Relaxed structures from a DFT study of Cu at the coincidence interface of Rh(111) with TiN(001)

They can include metastable forms and reference structures, such as a clean host or a free molecule. Learned potentials proposed many of the starting structures, and made any amorphous part.

A periodic cell (CuN44Rh95Ti44), relaxed in r2SCAN with the first 38 atoms held:
184
Lattice="-2.6874 9.3093 0 -10.7495 0 0 0.4083 1.3822 21.9983" pbc="T T T"
N -6.881 10.196 18.382
Ti -6.222 1.343 18.542
N -8.317 1.757 18.542
N -1.761 2.547 18.546
Ti -3.831 2.932 18.534
N -5.904 3.469 18.491
Ti -7.936 3.831 18.547
N -10.029 4.297 18.529
N -3.457 5.067 18.523
Ti -5.543 5.539 18.524
N -7.606 6.022 18.494
N -11.761 6.814 18.474
N -5.158 7.612 18.507
Ti -7.256 8.15 18.543
N -9.307 8.539 18.509
Ti -4.852 9.744 18.547
Ti -10.439 2.173 18.62
Ti -1.404 4.754 18.635
Ti -9.648 6.369 18.592
Ti -3.11 7.27 18.577
Ti -11.348 8.917 18.623
N -2.752 9.334 18.558
Rh -2.211 2.111 20.636
Rh -3.568 4.478 20.612
Rh -7.611 6.613 20.608
Rh -4.902 6.829 20.635
Rh -8.946 8.991 20.632
Rh -7.676 2.021 20.659
Rh -6.253 4.283 20.658
Rh -3.489 9.085 20.696
Rh -4.891 2.052 20.825
Rh -9.053 4.38 20.77
Rh -6.227 9.084 20.819
Rh -2.175 6.724 20.885
Rh -10.283 2.064 21.022
Rh -0.878 4.394 21.004
Rh -10.323 6.718 20.964
Rh -11.631 9.037 21.001
Rh -6.692 4.524 0.897
Rh -8.047 6.848 0.95
Rh -8.052 2.207 0.958
Rh -5.347 2.221 0.96
Rh -2.686 2.224 1.023
Rh -9.369 4.545 1.045
Rh -4.018 4.574 0.963
Rh -5.342 6.896 0.975
Rh -9.407 9.173 0.954
Rh -6.693 9.215 0.997
Rh -10.707 6.884 1.131
Rh -2.661 6.862 1.103
Rh -12.043 9.212 1.147
Rh -4.018 9.194 1.055
Rh -10.703 2.219 1.159
Rh -1.305 4.537 1.153
Rh -5.365 3.761 3.138
Rh -6.703 6.078 3.148
Rh -6.696 1.437 3.176
Rh -4.032 1.434 3.176
Rh -1.336 1.434 3.237
Rh -8.021 3.763 3.191
Rh -2.696 3.763 3.222
Rh -9.356 6.092 3.247
Rh -4.037 6.085 3.2
Rh -8.049 8.412 3.179
Rh -5.375 8.412 3.188
Rh -2.664 8.412 3.25
Rh -9.35 1.443 3.283
Rh -10.699 3.769 3.282
Rh -12.054 6.093 3.271
Rh -10.698 8.427 3.278
Rh -2.686 0.643 5.367
Rh -10.719 0.658 5.41
Rh -5.383 0.651 5.399
Rh -6.71 2.977 5.422
Rh -4.041 2.981 5.37
Rh -1.326 2.986 5.391
Rh -8.044 5.308 5.448
Rh -5.385 5.301 5.37
Rh -2.67 5.303 5.385
Rh -12.054 7.646 5.449
Rh -6.73 7.635 5.378
Rh -4.013 7.615 5.372
Rh -8.026 0.657 5.489
Rh -9.367 2.992 5.471
Rh -10.713 5.327 5.467
Rh -9.381 7.636 5.496
Rh -2.675 2.201 7.505
Cu -4.022 4.535 7.496
Rh -1.326 4.521 7.548
Rh -2.68 6.844 7.538
Rh -5.378 6.864 7.501
Rh -6.728 9.19 7.537
Rh -4.019 9.166 7.518
Rh -10.74 2.201 7.571
Rh -5.377 2.19 7.571
Rh -6.724 4.513 7.603
Rh -12.083 9.185 7.627
Rh -8.019 2.2 7.738
Rh -9.372 4.546 7.715
Rh -8.05 6.849 7.686
Rh -10.728 6.888 7.711
Rh -9.374 9.18 7.776
Rh -3.988 1.435 9.697
Rh -1.332 1.403 9.746
Rh -2.695 3.742 9.698
Rh -5.286 3.764 9.702
Rh -4.047 6.05 9.673
Rh -5.366 8.401 9.672
Rh -9.471 1.41 9.797
Rh -10.82 3.718 9.762
Rh -6.651 6.042 9.78
Rh -1.425 6.037 9.77
Rh -2.734 8.376 9.79
Rh -10.837 8.437 10.037
Rh -7.961 8.357 10.011
Rh -6.665 1.399 10.075
Rh -8.078 3.734 10.089
Rh -9.46 6.091 10.091
Ti -1.735 2.646 11.973
Ti -3.426 5.098 12.009
Ti -5.099 7.578 11.968
Ti -4.126 0.843 12.079
Ti -8.369 1.76 12.115
Ti -5.873 3.425 12.066
Ti -10.076 4.271 12.107
Ti -7.601 5.976 12.12
Ti -11.797 6.852 12.086
Ti -2.742 9.453 12.093
N -6.267 1.333 12.184
N -7.967 3.858 12.204
N -9.675 6.375 12.2
N -7.243 8.085 12.165
Ti -9.332 8.537 12.163
N -11.377 8.923 12.177
N -10.423 2.191 12.318
N -3.803 3.009 12.296
N -1.378 4.708 12.329
N -5.509 5.529 12.283
N -3.079 7.24 12.301
N -4.783 9.786 12.278
N -6.867 10.201 14.241
Ti -6.265 1.335 14.288
N -8.339 1.742 14.274
Ti -10.427 2.178 14.333
N -1.739 2.588 14.313
Ti -3.797 3.003 14.28
N -5.892 3.433 14.265
Ti -7.973 3.857 14.307
N -10.051 4.286 14.289
Ti -1.379 4.722 14.309
N -3.446 5.122 14.301
Ti -5.517 5.547 14.287
N -7.604 5.973 14.262
Ti -9.687 6.383 14.3
N -11.759 6.823 14.276
Ti -3.09 7.25 14.294
N -5.158 7.661 14.269
Ti -7.228 8.085 14.283
N -9.317 8.513 14.259
Ti -11.401 8.926 14.315
N -2.715 9.362 14.285
Ti -4.779 9.772 14.285
N -6.266 1.328 16.412
Ti -8.343 1.737 16.411
Ti -1.74 2.584 16.445
N -3.816 3.006 16.433
Ti -5.896 3.451 16.386
N -7.973 3.862 16.431
Ti -10.049 4.279 16.438
Ti -3.442 5.108 16.439
N -5.525 5.546 16.433
Ti -7.61 6.004 16.389
N -9.681 6.403 16.433
Ti -11.758 6.821 16.433
Ti -5.157 7.638 16.406
N -7.237 8.091 16.413
Ti -9.319 8.528 16.376
Ti -2.72 9.356 16.43
N -4.793 9.769 16.437
Ti -6.866 10.19 16.357
N -10.415 2.162 16.48
N -1.373 4.693 16.478
N -3.085 7.232 16.457
N -11.394 8.94 16.45

A periodic cell (CuN44Rh95Ti44), relaxed in r2SCAN with the first 38 atoms held:
184
Lattice="-2.6874 9.3093 0 -10.7495 0 0 0.4083 1.3822 21.9983" pbc="T T T"
N -6.881 10.196 18.382
Ti -6.222 1.343 18.542
N -8.317 1.757 18.542
N -1.761 2.547 18.546
Ti -3.831 2.932 18.534
N -5.904 3.469 18.491
Ti -7.936 3.831 18.547
N -10.029 4.297 18.529
N -3.457 5.067 18.523
Ti -5.543 5.539 18.524
N -7.606 6.022 18.494
N -11.761 6.814 18.474
N -5.158 7.612 18.507
Ti -7.256 8.15 18.543
N -9.307 8.539 18.509
Ti -4.852 9.744 18.547
Ti -10.439 2.173 18.62
Ti -1.404 4.754 18.635
Ti -9.648 6.369 18.592
Ti -3.11 7.27 18.577
Ti -11.348 8.917 18.623
N -2.752 9.334 18.558
Rh -2.211 2.111 20.636
Rh -3.568 4.478 20.612
Rh -7.611 6.613 20.608
Rh -4.902 6.829 20.635
Rh -8.946 8.991 20.632
Rh -7.676 2.021 20.659
Rh -6.253 4.283 20.658
Rh -3.489 9.085 20.696
Rh -4.891 2.052 20.825
Rh -9.053 4.38 20.77
Rh -6.227 9.084 20.819
Rh -2.175 6.724 20.885
Rh -10.283 2.064 21.022
Rh -0.878 4.394 21.004
Rh -10.323 6.718 20.964
Rh -11.631 9.037 21.001
Rh -6.694 4.519 0.897
Rh -8.052 6.842 0.936
Rh -8.056 2.2 0.958
Rh -5.35 2.221 0.971
Rh -2.687 2.219 1.023
Rh -9.372 4.54 1.048
Rh -4.02 4.571 0.957
Rh -5.346 6.889 0.98
Rh -9.403 9.171 0.965
Rh -6.693 9.207 0.988
Rh -10.703 6.882 1.123
Rh -2.661 6.859 1.103
Rh -4.021 9.188 1.055
Rh -10.705 2.214 1.16
Rh -1.308 4.535 1.153
Rh -12.05 9.203 1.154
Rh -5.369 3.757 3.139
Rh -6.706 6.073 3.15
Rh -6.699 1.43 3.176
Rh -4.035 1.423 3.171
Rh -1.339 1.423 3.237
Rh -8.025 3.757 3.191
Rh -2.696 3.757 3.219
Rh -9.359 6.086 3.247
Rh -4.042 6.084 3.198
Rh -8.049 8.402 3.18
Rh -5.379 8.404 3.193
Rh -2.664 8.408 3.249
Rh -9.351 1.439 3.285
Rh -10.702 3.761 3.282
Rh -12.057 6.086 3.274
Rh -10.699 8.416 3.279
Rh -10.722 0.647 5.412
Rh -5.384 0.64 5.399
Rh -2.686 0.624 5.372
Rh -6.718 2.966 5.418
Rh -4.044 2.966 5.365
Rh -1.323 2.972 5.388
Rh -5.387 5.297 5.362
Rh -2.675 5.299 5.377
Rh -12.057 7.643 5.448
Rh -6.729 7.62 5.391
Rh -4.016 7.618 5.38
Rh -8.03 0.645 5.488
Rh -9.369 2.981 5.473
Rh -10.712 5.316 5.47
Rh -8.043 5.301 5.451
Rh -9.378 7.629 5.5
Rh -2.684 2.185 7.506
Rh -4.027 4.529 7.494
Rh -1.338 4.509 7.55
Cu -5.385 6.848 7.491
Rh -2.665 6.829 7.532
Rh -6.734 9.178 7.541
Rh -4.028 9.159 7.526
Rh -10.748 2.189 7.576
Rh -5.381 2.184 7.568
Rh -6.717 4.5 7.603
Rh -12.083 9.184 7.628
Rh -8.021 2.201 7.732
Rh -9.374 4.525 7.725
Rh -8.066 6.837 7.69
Rh -10.732 6.868 7.711
Rh -9.378 9.166 7.777
Rh -5.371 8.353 9.647
Rh -3.997 1.419 9.694
Rh -5.318 3.742 9.73
Rh -2.685 3.721 9.718
Rh -4.072 6.065 9.656
Rh -9.477 1.398 9.797
Rh -1.35 1.394 9.771
Rh -10.827 3.71 9.764
Rh -1.429 6.024 9.777
Rh -6.645 6.052 9.752
Rh -2.744 8.368 9.776
Rh -7.961 8.34 10.014
Rh -10.843 8.428 10.036
Rh -6.669 1.39 10.071
Rh -8.087 3.728 10.091
Rh -9.472 6.079 10.096
Ti -3.435 5.099 11.923
Ti -1.728 2.646 12.036
Ti -5.104 7.609 12.038
Ti -4.129 0.849 12.065
Ti -8.37 1.761 12.117
Ti -5.869 3.429 12.1
Ti -10.07 4.272 12.103
Ti -7.599 5.979 12.091
Ti -11.804 6.849 12.1
Ti -2.738 9.456 12.076
N -6.267 1.335 12.185
N -7.966 3.863 12.205
N -9.673 6.376 12.199
N -7.246 8.091 12.159
Ti -9.332 8.541 12.162
N -11.378 8.922 12.178
N -10.418 2.195 12.322
N -3.803 3.013 12.301
N -1.38 4.716 12.329
N -5.507 5.541 12.284
N -3.081 7.239 12.289
N -4.782 9.792 12.28
N -4.18 0.896 14.242
Ti -6.265 1.332 14.29
N -8.338 1.744 14.275
Ti -10.42 2.178 14.335
N -1.738 2.592 14.307
Ti -3.799 3.014 14.282
N -5.891 3.436 14.266
Ti -7.974 3.866 14.308
N -10.051 4.289 14.29
Ti -1.385 4.729 14.306
N -3.446 5.126 14.315
Ti -5.513 5.549 14.287
N -7.604 5.976 14.259
Ti -9.684 6.383 14.297
N -11.759 6.826 14.275
Ti -3.089 7.249 14.296
N -5.158 7.666 14.26
Ti -7.234 8.085 14.282
N -9.317 8.514 14.258
Ti -11.403 8.928 14.314
N -2.714 9.363 14.285
Ti -4.777 9.778 14.289
N -6.265 1.329 16.413
Ti -8.344 1.738 16.411
Ti -1.739 2.585 16.441
N -3.816 3.007 16.434
Ti -5.897 3.453 16.384
N -7.973 3.864 16.431
Ti -10.048 4.28 16.44
Ti -3.442 5.111 16.447
N -5.525 5.548 16.433
Ti -7.61 6.006 16.39
N -9.681 6.404 16.432
Ti -11.759 6.821 16.432
Ti -5.158 7.641 16.398
N -7.238 8.093 16.413
Ti -9.318 8.53 16.376
N -11.394 8.941 16.45
Ti -2.719 9.357 16.431
N -4.793 9.77 16.438
Ti -6.866 10.19 16.358
N -10.414 2.163 16.481
N -1.373 4.694 16.477
N -3.084 7.233 16.456

A periodic cell (CuN44Rh95Ti44), relaxed in r2SCAN with the first 38 atoms held:
184
Lattice="-2.6874 9.3093 0 -10.7495 0 0 0.4083 1.3822 21.9983" pbc="T T T"
N -6.881 10.196 18.382
Ti -6.222 1.343 18.542
N -8.317 1.757 18.542
N -1.761 2.547 18.546
Ti -3.831 2.932 18.534
N -5.904 3.469 18.491
Ti -7.936 3.831 18.547
N -10.029 4.297 18.529
N -3.457 5.067 18.523
Ti -5.543 5.539 18.524
N -7.606 6.022 18.494
N -11.761 6.814 18.474
N -5.158 7.612 18.507
Ti -7.256 8.15 18.543
N -9.307 8.539 18.509
Ti -4.852 9.744 18.547
Ti -10.439 2.173 18.62
Ti -1.404 4.754 18.635
Ti -9.648 6.369 18.592
Ti -3.11 7.27 18.577
Ti -11.348 8.917 18.623
N -2.752 9.334 18.558
Rh -2.211 2.111 20.636
Rh -3.568 4.478 20.612
Rh -7.611 6.613 20.608
Rh -4.902 6.829 20.635
Rh -8.946 8.991 20.632
Rh -7.676 2.021 20.659
Rh -6.253 4.283 20.658
Rh -3.489 9.085 20.696
Rh -4.891 2.052 20.825
Rh -9.053 4.38 20.77
Rh -6.227 9.084 20.819
Rh -2.175 6.724 20.885
Rh -10.283 2.064 21.022
Rh -0.878 4.394 21.004
Rh -10.323 6.718 20.964
Rh -11.631 9.037 21.001
Rh -6.688 4.527 0.91
Rh -8.05 6.849 0.939
Rh -8.05 2.211 0.957
Rh -5.345 2.223 0.959
Rh -2.686 2.227 1.028
Rh -4.017 4.58 0.957
Rh -5.343 6.903 0.983
Rh -9.404 9.18 0.955
Rh -6.69 9.215 0.987
Rh -9.373 4.547 1.056
Rh -10.701 6.892 1.121
Rh -2.657 6.868 1.103
Rh -12.041 9.216 1.146
Rh -4.016 9.197 1.054
Rh -10.701 2.22 1.158
Rh -1.306 4.541 1.152
Rh -5.363 3.765 3.137
Rh -6.704 6.085 3.148
Rh -6.693 1.441 3.177
Rh -4.03 1.438 3.175
Rh -1.337 1.438 3.239
Rh -8.017 3.768 3.192
Rh -2.692 3.763 3.221
Rh -9.355 6.101 3.245
Rh -4.033 6.092 3.196
Rh -8.046 8.417 3.179
Rh -5.373 8.419 3.188
Rh -9.349 1.449 3.285
Rh -10.695 3.774 3.279
Rh -12.053 6.096 3.271
Rh -10.697 8.429 3.275
Rh -2.661 8.422 3.25
Rh -10.723 0.671 5.415
Rh -5.376 0.659 5.407
Rh -2.686 0.657 5.376
Rh -6.713 2.983 5.421
Rh -4.042 2.979 5.37
Rh -1.323 2.987 5.394
Rh -8.045 5.312 5.446
Rh -5.384 5.314 5.362
Rh -2.665 5.3 5.376
Rh -6.727 7.646 5.378
Rh -4.014 7.634 5.368
Rh -12.051 7.657 5.445
Rh -8.026 0.665 5.488
Rh -9.369 3 5.472
Rh -10.707 5.329 5.464
Rh -9.376 7.647 5.496
Cu -2.665 2.208 7.503
Rh -4.022 4.54 7.493
Rh -1.332 4.537 7.544
Rh -2.671 6.846 7.529
Rh -5.373 6.878 7.499
Rh -6.722 9.196 7.546
Rh -4.011 9.181 7.523
Rh -10.735 2.21 7.575
Rh -5.388 2.198 7.575
Rh -6.708 4.525 7.603
Rh -12.077 9.194 7.627
Rh -8.02 2.219 7.726
Rh -9.364 4.565 7.718
Rh -10.726 6.882 7.705
Rh -8.044 6.862 7.684
Rh -9.376 9.174 7.787
Rh -1.328 1.418 9.736
Rh -3.946 1.453 9.672
Rh -2.681 3.724 9.692
Rh -5.303 3.753 9.73
Rh -4.037 6.078 9.684
Rh -5.354 8.406 9.684
Rh -9.459 1.418 9.796
Rh -10.821 3.728 9.758
Rh -1.412 6.043 9.774
Rh -6.648 6.056 9.777
Rh -2.715 8.38 9.769
Rh -10.826 8.447 10.036
Rh -7.955 8.364 10.02
Rh -6.65 1.401 10.072
Rh -8.066 3.746 10.083
Rh -9.455 6.098 10.092
Ti -3.427 5.076 11.926
Ti -4.136 0.843 12.043
Ti -5.107 7.577 12.016
Ti -2.747 9.458 12.045
Ti -8.368 1.758 12.118
Ti -1.726 2.637 12.053
Ti -5.871 3.426 12.105
Ti -10.07 4.271 12.097
Ti -7.603 5.971 12.115
Ti -11.804 6.849 12.099
N -6.267 1.332 12.186
N -7.969 3.857 12.204
N -9.675 6.374 12.199
N -7.249 8.085 12.161
Ti -9.332 8.533 12.167
N -11.381 8.919 12.178
N -10.418 2.187 12.317
N -3.803 3.002 12.296
N -1.384 4.709 12.328
N -5.505 5.524 12.29
N -3.081 7.233 12.295
N -4.786 9.784 12.277
N -6.868 10.199 14.241
Ti -6.264 1.327 14.29
N -8.34 1.74 14.274
Ti -10.421 2.172 14.334
N -1.738 2.586 14.302
Ti -3.8 3.003 14.283
N -5.892 3.431 14.267
Ti -7.977 3.858 14.311
N -10.053 4.284 14.288
Ti -1.383 4.724 14.307
N -3.446 5.119 14.316
Ti -5.513 5.544 14.29
N -7.605 5.972 14.262
Ti -9.688 6.38 14.3
N -11.761 6.822 14.275
Ti -3.09 7.246 14.29
N -5.159 7.659 14.263
Ti -7.233 8.089 14.282
N -9.319 8.511 14.26
Ti -11.407 8.927 14.312
N -2.717 9.358 14.284
Ti -4.78 9.767 14.281
N -6.266 1.326 16.413
Ti -8.345 1.737 16.41
Ti -1.739 2.581 16.437
N -3.816 3.005 16.434
Ti -5.896 3.45 16.384
N -7.974 3.862 16.432
Ti -10.049 4.278 16.438
Ti -3.441 5.107 16.446
N -5.525 5.545 16.434
Ti -7.612 6.003 16.39
N -9.682 6.402 16.433
Ti -11.76 6.82 16.433
Ti -5.157 7.639 16.401
N -7.238 8.09 16.413
Ti -9.319 8.527 16.376
N -11.396 8.94 16.449
Ti -2.72 9.355 16.434
N -4.793 9.767 16.436
Ti -6.866 10.188 16.359
N -10.415 2.16 16.481
N -1.374 4.692 16.477
N -3.085 7.231 16.456

A periodic cell (CuN44Rh95Ti44), relaxed in r2SCAN with the first 38 atoms held:
184
Lattice="-2.6874 9.3093 0 -10.7495 0 0 0.4083 1.3822 21.9983" pbc="T T T"
N -6.881 10.196 18.382
Ti -6.222 1.343 18.542
N -8.317 1.757 18.542
N -1.761 2.547 18.546
Ti -3.831 2.932 18.534
N -5.904 3.469 18.491
Ti -7.936 3.831 18.547
N -10.029 4.297 18.529
N -3.457 5.067 18.523
Ti -5.543 5.539 18.524
N -7.606 6.022 18.494
N -11.761 6.814 18.474
N -5.158 7.612 18.507
Ti -7.256 8.15 18.543
N -9.307 8.539 18.509
Ti -4.852 9.744 18.547
Ti -10.439 2.173 18.62
Ti -1.404 4.754 18.635
Ti -9.648 6.369 18.592
Ti -3.11 7.27 18.577
Ti -11.348 8.917 18.623
N -2.752 9.334 18.558
Rh -2.211 2.111 20.636
Rh -3.568 4.478 20.612
Rh -7.611 6.613 20.608
Rh -4.902 6.829 20.635
Rh -8.946 8.991 20.632
Rh -7.676 2.021 20.659
Rh -6.253 4.283 20.658
Rh -3.489 9.085 20.696
Rh -4.891 2.052 20.825
Rh -9.053 4.38 20.77
Rh -6.227 9.084 20.819
Rh -2.175 6.724 20.885
Rh -10.283 2.064 21.022
Rh -0.878 4.394 21.004
Rh -10.323 6.718 20.964
Rh -11.631 9.037 21.001
Rh -6.688 4.53 0.899
Rh -8.045 6.856 0.941
Rh -8.05 2.214 0.97
Rh -5.339 2.225 0.967
Rh -2.683 2.233 1.024
Rh -9.364 4.555 1.044
Rh -4.013 4.586 0.966
Rh -5.338 6.903 0.972
Rh -9.401 9.184 0.955
Rh -6.686 9.217 0.987
Rh -10.697 6.896 1.121
Rh -2.654 6.872 1.102
Rh -12.037 9.217 1.144
Rh -4.015 9.2 1.059
Rh -10.699 2.226 1.156
Rh -1.299 4.546 1.152
Rh -5.361 3.774 3.134
Rh -6.699 6.093 3.147
Rh -6.687 1.448 3.178
Rh -4.027 1.446 3.173
Rh -1.329 1.44 3.237
Rh -8.015 3.778 3.192
Rh -2.685 3.772 3.218
Rh -9.351 6.105 3.243
Rh -4.03 6.1 3.192
Rh -8.04 8.423 3.181
Rh -5.369 8.426 3.19
Rh -9.341 1.455 3.279
Rh -10.692 3.779 3.279
Rh -12.048 6.107 3.27
Rh -10.693 8.437 3.278
Rh -2.659 8.428 3.251
Rh -10.716 0.673 5.415
Rh -5.375 0.669 5.404
Rh -2.686 0.659 5.368
Rh -6.708 2.991 5.421
Rh -4.036 2.996 5.365
Rh -1.313 2.987 5.386
Rh -8.037 5.327 5.445
Rh -5.377 5.327 5.359
Rh -2.66 5.323 5.37
Rh -4.011 7.648 5.373
Rh -12.051 7.673 5.449
Rh -6.718 7.656 5.386
Rh -8.022 0.677 5.491
Rh -9.358 3.006 5.463
Rh -10.702 5.342 5.461
Rh -9.373 7.656 5.499
Rh -2.667 2.214 7.5
Rh -1.325 4.543 7.539
Rh -4.015 4.562 7.49
Rh -5.364 6.89 7.505
Rh -2.661 6.867 7.53
Rh -6.729 9.206 7.55
Cu -4.001 9.197 7.506
Rh -10.729 2.234 7.56
Rh -5.365 2.215 7.575
Rh -6.699 4.544 7.604
Rh -12.068 9.213 7.63
Rh -8.006 2.244 7.732
Rh -9.361 4.563 7.71
Rh -10.719 6.897 7.708
Rh -8.044 6.861 7.699
Rh -9.373 9.197 7.775
Rh -1.325 1.403 9.71
Rh -3.967 1.451 9.7
Rh -5.295 3.771 9.729
Rh -2.667 3.764 9.706
Rh -4.025 6.092 9.689
Rh -5.306 8.428 9.654
Rh -2.707 8.417 9.736
Rh -9.462 1.434 9.793
Rh -10.81 3.743 9.757
Rh -6.638 6.07 9.788
Rh -1.397 6.058 9.767
Rh -7.935 8.376 10.018
Rh -10.817 8.46 10.036
Rh -6.644 1.42 10.071
Rh -8.061 3.759 10.09
Rh -9.44 6.116 10.091
Ti -1.735 2.623 11.952
Ti -3.436 5.081 11.97
Ti -5.119 7.576 11.987
Ti -4.134 0.841 12.09
Ti -8.367 1.75 12.114
Ti -5.873 3.421 12.096
Ti -10.079 4.265 12.101
Ti -7.603 5.966 12.128
Ti -11.806 6.851 12.08
Ti -2.742 9.433 12.104
N -6.271 1.328 12.186
N -7.972 3.854 12.206
N -9.678 6.369 12.2
N -7.247 8.083 12.168
Ti -9.33 8.526 12.163
N -11.38 8.915 12.178
N -10.427 2.178 12.308
N -3.804 2.998 12.305
N -1.383 4.701 12.33
N -5.514 5.52 12.289
N -3.088 7.23 12.303
N -4.783 9.777 12.27
N -6.869 10.196 14.242
Ti -6.268 1.327 14.292
N -8.342 1.737 14.273
Ti -10.43 2.173 14.329
N -1.739 2.581 14.315
Ti -3.793 3 14.282
N -5.893 3.427 14.268
Ti -7.979 3.852 14.311
N -10.055 4.28 14.287
Ti -1.383 4.714 14.3
N -3.448 5.116 14.31
Ti -5.518 5.543 14.292
N -7.608 5.968 14.264
Ti -9.693 6.378 14.3
N -11.762 6.818 14.275
Ti -3.094 7.238 14.292
N -5.161 7.657 14.267
Ti -7.232 8.08 14.286
N -9.32 8.508 14.26
Ti -11.403 8.923 14.314
N -2.717 9.354 14.282
Ti -4.781 9.766 14.287
N -6.267 1.325 16.413
Ti -8.345 1.735 16.409
Ti -1.739 2.581 16.446
N -3.816 3.003 16.434
Ti -5.898 3.448 16.387
N -7.975 3.86 16.431
Ti -10.051 4.275 16.438
Ti -3.442 5.105 16.445
N -5.526 5.543 16.434
Ti -7.612 6.001 16.389
N -9.683 6.4 16.433
Ti -11.76 6.817 16.435
Ti -5.158 7.636 16.404
N -7.239 8.088 16.415
Ti -9.321 8.526 16.377
Ti -2.721 9.353 16.426
N -4.794 9.766 16.438
Ti -6.866 10.186 16.357
N -10.416 2.159 16.479
N -1.374 4.69 16.477
N -3.085 7.229 16.458
N -11.396 8.937 16.451

A periodic cell (CuN44Rh95Ti44), relaxed in r2SCAN with the first 38 atoms held:
184
Lattice="-2.6874 9.3093 0 -10.7495 0 0 0.4083 1.3822 21.9983" pbc="T T T"
N -6.881 10.196 18.382
Ti -6.222 1.343 18.542
N -8.317 1.757 18.542
N -1.761 2.547 18.546
Ti -3.831 2.932 18.534
N -5.904 3.469 18.491
Ti -7.936 3.831 18.547
N -10.029 4.297 18.529
N -3.457 5.067 18.523
Ti -5.543 5.539 18.524
N -7.606 6.022 18.494
N -11.761 6.814 18.474
N -5.158 7.612 18.507
Ti -7.256 8.15 18.543
N -9.307 8.539 18.509
Ti -4.852 9.744 18.547
Ti -10.439 2.173 18.62
Ti -1.404 4.754 18.635
Ti -9.648 6.369 18.592
Ti -3.11 7.27 18.577
Ti -11.348 8.917 18.623
N -2.752 9.334 18.558
Rh -2.211 2.111 20.636
Rh -3.568 4.478 20.612
Rh -7.611 6.613 20.608
Rh -4.902 6.829 20.635
Rh -8.946 8.991 20.632
Rh -7.676 2.021 20.659
Rh -6.253 4.283 20.658
Rh -3.489 9.085 20.696
Rh -4.891 2.052 20.825
Rh -9.053 4.38 20.77
Rh -6.227 9.084 20.819
Rh -2.175 6.724 20.885
Rh -10.283 2.064 21.022
Rh -0.878 4.394 21.004
Rh -10.323 6.718 20.964
Rh -11.631 9.037 21.001
Rh -6.685 4.534 0.901
Rh -8.044 6.856 0.941
Rh -8.045 2.219 0.958
Rh -5.341 2.228 0.96
Rh -2.68 2.238 1.032
Rh -9.362 4.556 1.046
Rh -4.013 4.584 0.957
Rh -5.336 6.903 0.972
Rh -9.401 9.186 0.967
Rh -6.681 9.217 0.994
Rh -10.695 6.895 1.119
Rh -2.654 6.872 1.106
Rh -12.037 9.221 1.144
Rh -4.012 9.203 1.056
Rh -10.694 2.227 1.157
Rh -1.298 4.549 1.152
Rh -5.358 3.776 3.136
Rh -6.695 6.093 3.149
Rh -4.027 1.445 3.171
Rh -1.324 1.443 3.236
Rh -6.687 1.452 3.18
Rh -8.014 3.778 3.192
Rh -2.685 3.775 3.216
Rh -9.349 6.108 3.246
Rh -4.027 6.102 3.196
Rh -8.039 8.424 3.18
Rh -5.369 8.43 3.186
Rh -9.341 1.456 3.282
Rh -10.69 3.784 3.279
Rh -12.048 6.108 3.273
Rh -10.688 8.437 3.276
Rh -2.653 8.424 3.251
Rh -10.708 0.666 5.411
Rh -5.372 0.668 5.407
Rh -2.676 0.664 5.368
Rh -6.703 2.996 5.422
Rh -4.03 2.998 5.362
Rh -1.309 3.002 5.383
Rh -5.371 5.328 5.368
Rh -2.659 5.327 5.378
Rh -4.013 7.644 5.366
Rh -6.719 7.656 5.38
Rh -8.015 0.674 5.484
Rh -9.356 3.01 5.466
Rh -10.703 5.349 5.466
Rh -8.036 5.327 5.452
Rh -12.047 7.664 5.454
Rh -9.369 7.659 5.501
Rh -2.662 2.224 7.499
Rh -4.01 4.558 7.493
Rh -1.317 4.554 7.542
Rh -5.37 6.888 7.506
Cu -2.655 6.871 7.515
Rh -6.71 9.212 7.547
Rh -4.002 9.185 7.516
Rh -10.728 2.228 7.564
Rh -5.359 2.223 7.58
Rh -6.7 4.532 7.616
Rh -12.064 9.223 7.619
Rh -8.006 2.229 7.727
Rh -9.356 4.568 7.719
Rh -10.705 6.903 7.706
Rh -8.039 6.872 7.697
Rh -9.36 9.21 7.777
Rh -3.988 6.096 9.648
Rh -1.311 1.433 9.737
Rh -3.96 1.455 9.702
Rh -5.287 3.776 9.741
Rh -2.658 3.77 9.705
Rh -12.145 6.089 9.739
Rh -5.335 8.417 9.687
Rh -2.702 8.372 9.733
Rh -9.455 1.438 9.797
Rh -10.799 3.746 9.759
Rh -6.624 6.068 9.796
Rh -7.937 8.379 10.018
Rh -10.82 8.457 10.03
Rh -6.643 1.42 10.076
Rh -8.05 3.763 10.085
Rh -9.43 6.112 10.092
Ti -1.736 2.63 12.003
Ti -3.443 5.078 11.955
Ti -5.117 7.572 12.031
Ti -2.747 9.439 12.029
Ti -4.134 0.84 12.073
Ti -8.371 1.751 12.115
Ti -5.874 3.42 12.108
Ti -10.076 4.267 12.101
Ti -7.607 5.966 12.124
Ti -11.8 6.83 12.089
N -6.273 1.327 12.188
N -7.974 3.851 12.206
N -9.68 6.367 12.201
N -7.253 8.083 12.166
Ti -9.334 8.525 12.163
N -11.384 8.912 12.175
N -10.425 2.182 12.313
N -3.808 2.996 12.307
N -1.387 4.704 12.335
N -5.511 5.523 12.285
N -3.083 7.227 12.286
N -4.786 9.777 12.281
N -6.87 10.194 14.243
Ti -6.27 1.324 14.292
N -8.344 1.735 14.273
Ti -10.426 2.163 14.327
N -1.74 2.581 14.309
Ti -3.798 2.999 14.285
N -5.895 3.427 14.268
Ti -7.981 3.853 14.311
N -10.055 4.279 14.289
Ti -1.385 4.713 14.307
N -3.449 5.116 14.312
Ti -5.518 5.538 14.295
N -7.608 5.968 14.264
Ti -9.693 6.379 14.302
N -11.763 6.816 14.273
Ti -3.09 7.24 14.29
N -5.161 7.655 14.263
Ti -7.236 8.083 14.285
N -9.322 8.507 14.259
Ti -11.411 8.923 14.31
N -2.718 9.352 14.282
Ti -4.776 9.765 14.281
N -6.268 1.324 16.413
Ti -8.347 1.733 16.41
Ti -1.739 2.579 16.444
N -3.817 3.002 16.435
Ti -5.899 3.448 16.385
N -7.975 3.859 16.432
Ti -10.051 4.275 16.438
Ti -3.442 5.106 16.445
N -5.526 5.543 16.434
Ti -7.613 6.002 16.389
N -9.683 6.4 16.434
Ti -11.761 6.818 16.432
Ti -5.157 7.636 16.399
N -7.24 8.088 16.414
Ti -9.321 8.526 16.377
N -11.397 8.937 16.449
Ti -2.721 9.352 16.434
N -4.793 9.765 16.437
Ti -6.867 10.185 16.36
N -10.416 2.158 16.48
N -1.374 4.69 16.479
N -3.086 7.229 16.456
